First-principles data

a Se vacancy with added 2 H near the interface of amorphous Al2O3 on monolayer WSe2, 1.6 Å into the monolayer WSe2 from interface 1
functional: HSE06+D3(BJ)
remark: one site in one model; one charge is only metastable; includes a wider rearrangement of the stack; this method missed its lab check
-2/-3 transition energy above the valence-band top of single-layer WSe2: 2.08 eV